Calculated properties

[optB88-vdW//r2SCAN+rVV10] amorphous Al2O3 surface with an OH density of 7.2 nm⁻², reaction OH* + nPrCOOH → C4H7O2* + H2O (nPrCOOH = butanoic acid), 1.11 nm² cell (remark: not checked against measurements; one patch of a glass that a learned potential made; other bonds change too; the slab has a lower form): reaction energy to the fully separated products, referenced to the separated reactants = -0.80 eV, energy cost of desorbing the volatile by-product = 0.34 eV
[HSE06] interstitial O in a-InGaZnO4 at a reduced density of 5.24 g/cm³, at a site where it rests at charge 0 as a peroxide ion, with O bonded to Ga at 1.86 Å, In at 2.18 Å, and O bonded to Zn at 2.02 Å, In at 2.18 Å (remark: a learned potential made the glass; not checked against measurements, and a related check on crystals missed; a single hole may be bound too weakly; one site in one model): effective electron–electron correlation energy U = -0.77 eV
[transition-state theory on optB88-vdW//r2SCAN+rVV10] amorphous HfO2 surface with an OH density of 6.7 nm⁻², reaction O-H* + Hf(NMe2)4 → O-Hf(NMe2)3* + HNMe2 (Hf(NMe2)4 = tetrakis(dimethylamido)hafnium) at a full inhibitor layer of aniline (bound by aniline + OH* → C6H6N* + H2O; 4.2 per nm²), 1.19 nm² cell, gas at 10 Pa (remark: not checked against measurements; a surface atom is drawn up, over an unknown barrier; an unconfirmed saddle; one patch of a glass that a learned potential made; with estimated vibrations): log10 of the rate constant from the adsorbed state in s⁻¹ at 250 °C = -12.0
[optB86b-vdW] an antiparallel bilayer of PtS2 in AbC AcB stacking, under a vertical pressure of 4 GPa, sites lettered from the bottom, anions in capitals (remark: not checked against measurements): absolute VBM position (referenced to the vacuum above) = -5.704 eV, vacuum-aligned CBM (top-side vacuum reference) = -4.831 eV
[rev-vdW-DF2] RuF4 adsorbed on I-precovered (4.7 nm⁻²) Al-terminated RuAl(100), 1.07 nm² cell (remark: this method missed its lab check on clean surfaces): adsorption energy, with more negative values meaning stronger binding = -6.93 eV, ΔΔE_ads vs. clean surface (positive = weaker binding) = 1.45 eV
[ωB97M(2) with measured sublimation enthalpies and rev-vdW-DF2's formation energy of the solid] reaction Ni(CH2CHCH2)2(g) + Si2H6(g) → NiSi2(s) + CH3CHCH2(g) + CH2CCH2(g) + 3 H2(g) (remark: the same calculation in ωB97M-V missed its lab check): reaction enthalpy ΔH at T = 298 K = -0.30 eV
[PBE0-D3(BJ)/SMD//B3LYP-D4] neutral aqueous hydrolysis of the Si–N linkage in a Si(OSiH3)3-NHSiH3 cluster representing silicon oxynitride, 3 further explicit waters, in pure water, associative path (remark: this method missed its lab check): relative Gibbs energy of TS4 (Si-N bond breaking, 25 °C, separated reactants set to zero) = 29.8 kJ/mol, G(product complex) − G(separated reactants) at 25 °C = -6.2 kJ/mol
[ωB97M-V//ωB97X-D3(BJ)] gas-phase dissociative electron attachment e⁻ + Ge(SiMe3)Cl3 → GeCl3 + SiMe3⁻ (remark: not checked against measurements): thermodynamic threshold (T = 0 K) = 2.53 eV